With vdW-DF2, we obtain for a (100) film of MnAlGe (about 10 Å thick, with Fe for the outermost Mn) a net moment of 0.68 μB/atom.